tungsten (Im-3m, no. 229), ordered alloy with Os substituting for 1 of 16 W atoms, W15Os (Pm-3m), neutral cell, [100] uniaxial tension with lateral and shear stresses relaxed by RPBE → true tensile stress at 13.8% strain 23.6 GPa, true tensile stress at 15% strain 22.6 GPa
ruthenium (P63/mmc, no. 194), ordered alloy with Zr substituting for 1 of 16 Ru atoms, neutral Ru15Zr supercell, space group P-6m2, uniaxial tension along [0001], all other stress components relaxed by RPBE → true tensile stress at 1% strain 4.34 GPa, true tensile stress at 2.5% strain 10.4 GPa, true tensile stress at 5% strain 18.9 GPa, true tensile stress at 7.5% strain 25.6 GPa, true tensile stress at 10% strain 29.0 GPa, true tensile stress at 12.5% strain 29.6 GPa